{"compound": "bare (0001) surface of α-Al2O3", "system": "reaction Al* + CF3COOH(g) → Al(CF3COO)* + H* (on O) at a top Al atom (originally bonded to 3 O), in-plane supercell area: 1.37 nm2", "method": "RPBE//r2SCAN+rVV10", "remark": "not checked against measurements", "ΔE_uptake of the ligand [eV]": -1.42}
{"compound": "m-HfO2(-111) fluorinated to 18.3 F per nm²", "system": "reaction Hf(NH2)3* + F* + NH3(g) → Hf(NH2)4* + HF(g) at a top Hf atom (originally bonded to already come out onto the surface, 6.3 Å from its site, and has 6 F), reconstructed surface, 1.31 nm² cell", "method": "rev-vdW-DF2//r2SCAN+rVV10", "remark": "not checked against measurements; the surface has many rebuilt forms, and lower ones may exist; the surface is metastable, as it has a lower form", "ΔE_uptake of the ligand [eV]": 0.99}